Simulation summary

## gallium dangling bond back-bonded to three nitrogen atoms near the interface of Al2SiO5 with the (0001) surface of GaN, 0.9 Å into the GaN from interface 1, the Ga face, (0001), of GaN against Al2SiO5, total charge 0, reaction: Ga• + HF → Ga-F + H
LC-ωPBE + transition-state theory with a kT/h prefactor results
remark: one path at one site in one model; not checked against measurements
log10 of the zero-point-corrected reverse rate per second (at 125 °C): 4.7
log10 of the zero-point-corrected reverse rate per second (at 400 °C): 8.3

## three-coordinated Si defect (2 × Si, 1 × O neighbors) near the interface of Si(001) with SiO2, 1.2 Å into the Si from interface 1, total charge 0, reaction: Si• + H2O → Si-OH + H
RPBE + transition-state theory with a kT/h prefactor results
remark: one path at one site in one model; the released atom ends up bonded, not free; an end point may not be fully relaxed; more than one step, with one saddle converged; not checked against measurements
log10 of the zero-point-corrected reverse rate per second (at 125 °C): -0.8
log10 of the zero-point-corrected reverse rate per second (at 400 °C): 5.1

## N(Si)2 dangling-bond defect near the interfaces of Si3N4 with the polar faces of Al0.25Ga0.75N, 4.8 Å into the amorphous Si3N4 from interface 2, the N face, (000-1), of Al0.25Ga0.75N against Si3N4, total charge 0, reaction: N• + H2 → N-H + H
RPBE + transition-state theory with a kT/h prefactor results
remark: one path at one site in one model; not checked against measurements
log10 of the zero-point-corrected reverse rate per second (at 125 °C): 10.3
log10 of the zero-point-corrected reverse rate per second (at 400 °C): 11.6

## Ga DB (As_2O back-bonded) near Al2O3/GaAs(001) with Ga termination, 0.8 Å into the GaAs from interface 1, the upper cation-terminated (001) face of GaAs against Al2O3, total charge 0, reaction: Ga• + HF → Ga-F + H
HISS + transition-state theory with a kT/h prefactor results
remark: one path at one site in one model; the released atom ends up bonded, not free; an end point may not be fully relaxed; not checked against measurements
log10 of the zero-point-corrected reverse rate per second (at 125 °C): -0.8
log10 of the zero-point-corrected reverse rate per second (at 400 °C): 5.0

## missing O atom near the interface of amorphous Al2O3 with amorphous InGaZn4O7, 2.1 Å into the amorphous Al2O3 from interface 2, total charge +1, reaction: H in the O vacancy → the vacancy + H on a nearby anion
HSE06 + transition-state theory with a kT/h prefactor results
remark: one path at one site in one model; not checked against measurements
log10 of the zero-point-corrected reverse rate per second (at 125 °C): -0.1
log10 of the zero-point-corrected reverse rate per second (at 400 °C): 5.4

## missing O atom near the interface of amorphous HfO2 with amorphous In2O3, 2.4 Å into the amorphous In2O3 from interface 1, total charge 0, reaction: the O vacancy + H2 → 2 H on its cations
RPBE + transition-state theory with a kT/h prefactor results
remark: one path at one site in one model; a route with other bond changes is lower; may include a change elsewhere in the stack; not checked against measurements
log10 of the zero-point-corrected reverse rate per second (at 125 °C): -1.7
log10 of the zero-point-corrected reverse rate per second (at 400 °C): 4.5

## near-interface Si dangling bond with three C neighbours in SiO2 on the polar 4H-SiC surfaces, 0.8 Å into the 4H-SiC from interface 1, the Si face, (0001), of 4H-SiC against SiO2, total charge 0, reaction: Si• + NH3 → Si-NH2 + H
LC-ωPBE + transition-state theory with a kT/h prefactor results
remark: one path at one site in one model; an end point may not be fully relaxed; more than one step, with one saddle converged; not checked against measurements
log10 of the zero-point-corrected reverse rate per second (at 125 °C): 6.5
log10 of the zero-point-corrected reverse rate per second (at 400 °C): 9.4

## a regular O atom near the interface of amorphous HfO2 on amorphous InGaZnO4, 4.0 Å into the amorphous InGaZnO4 from interface 1, total charge +1, reaction: O-H → H on another O, sought towards the channel's middle
r2SCAN + transition-state theory with a kT/h prefactor results
remark: one path at one site in one model; may include a change elsewhere in the stack; not checked against measurements
log10 of the zero-point-corrected reverse rate per second (at 125 °C): 5.1
log10 of the zero-point-corrected reverse rate per second (at 400 °C): 8.5

## missing O atom near the interface of amorphous HfO2 with amorphous In3GaZn2O8, 0.1 Å into the amorphous HfO2 from interface 1, total charge +2, reaction: H in the O vacancy + H on a nearby anion → the vacancy + H2
HISS + transition-state theory with a kT/h prefactor results
remark: one path at one site in one model; the products have a lower arrangement; not checked against measurements
log10 of the zero-point-corrected reverse rate per second (at 125 °C): 9.1
log10 of the zero-point-corrected reverse rate per second (at 400 °C): 10.9

## near-interface Si dangling bond with two Si and one Ge back-bonds in the HfO2/SiO2/Si-strained Si0.5Ge0.5(001) stack, 0.6 Å into the Si0.5Ge0.5 from interface 4, the lower (001) face of Si0.5Ge0.5 against SiO2, total charge 0, reaction: Si• + H2 → Si-H + H
RPBE + transition-state theory with a kT/h prefactor results
remark: one path at one site in one model; the released atom ends up bonded, not free; the products have a lower arrangement; the same calculation in HSE06 missed its lab check
log10 of the zero-point-corrected reverse rate per second (at 125 °C): 3.7
log10 of the zero-point-corrected reverse rate per second (at 400 °C): 7.7

## S vacancy near the interface of amorphous HfO2 on one-layer MoS2, 1.5 Å into the monolayer MoS2 from interface 1, total charge 0, reaction: the S vacancy + H2 → 2 H on its cations
HISS + transition-state theory with a kT/h prefactor results
remark: one path at one site in one model; a lower spin state wasn't relaxed; not checked against measurements
log10 of the zero-point-corrected reverse rate per second (at 125 °C): 2.7
log10 of the zero-point-corrected reverse rate per second (at 400 °C): 7.1

## an O vacancy near the interface of amorphous Al2O3 on β-Ga2O3(-201), 6.0 Å into the β-Ga2O3 from interface 1, total charge 0, reaction: the O vacancy + H2 → 2 H on its cations
HSE06 + transition-state theory with a kT/h prefactor results
remark: one path at one site in one model; the H2 is bound to the site; not checked against measurements
log10 of the zero-point-corrected reverse rate per second (at 125 °C): -10.1
log10 of the zero-point-corrected reverse rate per second (at 400 °C): -0.5

## V_N near the Si3N4/GaN interface on the polar faces of GaN, 3.4 Å into the amorphous Si3N4 from interface 1, the Ga face, (0001), of GaN against Si3N4, total charge +2, reaction: H in the N vacancy → the vacancy + H on a nearby anion
HSE06 + transition-state theory with a kT/h prefactor results
remark: one path at one site in one model; not checked against measurements
log10 of the zero-point-corrected reverse rate per second (at 125 °C): -8.8
log10 of the zero-point-corrected reverse rate per second (at 400 °C): 0.3

## regular Al-Sn bond near the interface of amorphous Al2O3 on SnO(001), 0.7 Å into the SnO from interface 1, total charge 0, reaction: Al-Sn + H2O → Al-OH + H-Sn
HISS + transition-state theory with a kT/h prefactor results
remark: one path at one site in one model; an end point may not be fully relaxed; not checked against measurements
log10 of the zero-point-corrected reverse rate per second (at 125 °C): -6.7
log10 of the zero-point-corrected reverse rate per second (at 400 °C): 1.5

## a Si dangling bond (backed by two Si and one O) near the interface of HfO2/SiO2 on Si(001), 0.5 Å into the Si from interface 4, the lower (001) face of Si against SiO2, total charge 0, reaction: Si-H + H′2 → Si-H′ + HH′
r2SCAN + transition-state theory with a kT/h prefactor results
remark: one path at one site in one model; the same calculation in HSE06 missed its lab check
log10 of the zero-point-corrected reverse rate per second (at 125 °C): -15.7
log10 of the zero-point-corrected reverse rate per second (at 400 °C): -3.8

## N dangling bond (backed by two Si) near the interface of nitrided SiO2 on Si0.75Ge0.25(110) strained to Si, 0.3 Å into the amorphous SiO2 from interface 2, total charge 0, reaction: N-H → bare N + H in a nearby bond
HSE06 + transition-state theory with a kT/h prefactor results
remark: one path at one site in one model; the atom ends bonded to another, not bare; the bonds that change differ from those named; not checked against measurements
log10 of the zero-point-corrected reverse rate per second (at 125 °C): -17.2
log10 of the zero-point-corrected reverse rate per second (at 400 °C): -4.7

## germanium dangling bond with two Si back-bonds and one Ge back-bond near the SiO2/Si0.25Ge0.75(001) interface, Si0.25Ge0.75 relaxed, 0.9 Å into the Si0.25Ge0.75 from interface 1, total charge +1, reaction: Ge-H + H on an anion → bare Ge + H2
r2SCAN + transition-state theory with a kT/h prefactor results
remark: one path at one site in one model; the same calculation in HSE06 missed its lab check
log10 of the zero-point-corrected reverse rate per second (at 125 °C): 6.2
log10 of the zero-point-corrected reverse rate per second (at 400 °C): 9.2

## dangling bond of O3≡Ge• type near the Ge(001)/GeO2 interface, 3.7 Å into the amorphous GeO2 from interface 2, total charge 0, reaction: Ge-H + H′2 → Ge-H′ + HH′
HISS + transition-state theory with a kT/h prefactor results
remark: one path at one site in one model; the products have a lower arrangement; not checked against measurements
log10 of the zero-point-corrected reverse rate per second (at 125 °C): -26.3
log10 of the zero-point-corrected reverse rate per second (at 400 °C): -10.0

## missing O atom near the interface of amorphous Al2O3 with amorphous In3GaZn2O8, 0.6 Å into the amorphous In3GaZn2O8 from interface 2, total charge +1, reaction: H in the O vacancy → the vacancy + H on a nearby anion
HSE06 + transition-state theory with a kT/h prefactor results
remark: one path at one site in one model; the products have a lower arrangement; not checked against measurements
log10 of the zero-point-corrected reverse rate per second (at 125 °C): 5.8
log10 of the zero-point-corrected reverse rate per second (at 400 °C): 8.9

## a Ga dangling bond (backed by two As and one O) near the interface of Al2O3 on cation-terminated In0.5Ga0.5As(001), 0.5 Å into the In0.5Ga0.5As from interface 2, the lower cation-terminated (001) face of In0.5Ga0.5As against Al2O3, total charge 0, reaction: among the atoms of Ga• + HF, a step that breaks In-As, In-F, Al-O and O-H and forms Ga-F, In-H and Al-F
LC-ωPBE + transition-state theory with a kT/h prefactor results
remark: one path at one site in one model; a more direct path may be much lower; the products have a lower arrangement; not checked against measurements
log10 of the zero-point-corrected reverse rate per second (at 125 °C): 8.0
log10 of the zero-point-corrected reverse rate per second (at 400 °C): 10.2

## an O vacancy near the interface of amorphous Al2O3 on amorphous InGaZnO4, 2.4 Å into the amorphous InGaZnO4 from interface 1, total charge +2, reaction: H in the O vacancy + H on a nearby anion → the vacancy + H2
r2SCAN + transition-state theory with a kT/h prefactor results
remark: one path at one site in one model; not checked against measurements
log10 of the zero-point-corrected reverse rate per second (at 125 °C): 10.7
log10 of the zero-point-corrected reverse rate per second (at 400 °C): 11.8

## Si4O5N2 on Si(001), Si dangling bond (backed by three Si, a model of the Pb1 centre) near the interface, 1.0 Å into the Si from interface 2, total charge 0, reaction: Si-H + H2O → Si-OH + H2
RPBE + transition-state theory with a kT/h prefactor results
remark: one path at one site in one model; the bonds that change differ from those named; the products have a lower arrangement; not checked against measurements
log10 of the zero-point-corrected reverse rate per second (at 125 °C): -3.8
log10 of the zero-point-corrected reverse rate per second (at 400 °C): 3.3

## O vacancy near the interface of a-Al2O3 on In2O3(001) in the bixbyite (Ia-3) structure, 2.5 Å into the bixbyite In2O3 from interface 2, total charge +1, reaction: H in the O vacancy → the vacancy + H on a nearby anion
HSE06 + transition-state theory with a kT/h prefactor results
remark: one path at one site in one model; the products have a lower arrangement; not checked against measurements
log10 of the zero-point-corrected reverse rate per second (at 125 °C): 5.6
log10 of the zero-point-corrected reverse rate per second (at 400 °C): 8.8

## regular silicon–oxygen bond near the interface of amorphous SiO2 deposited on amorphous InGaZnO4 (model 2), 2.1 Å into the amorphous SiO2 from interface 1, total charge 0, reaction: Si-O + H2 → Si-H + H-O
RPBE + transition-state theory with a kT/h prefactor results
remark: one path at one site in one model; may include a change elsewhere in the stack; not checked against measurements
log10 of the zero-point-corrected reverse rate per second (at 125 °C): 1.9
log10 of the zero-point-corrected reverse rate per second (at 400 °C): 6.6